Computed values

PBEsol gives cubic GaN(110) (14.6 Å film) an electron affinity of 4.3 eV. In experiments on GaN (wurtzite, P63mc), the electron affinity is 4.2 eV.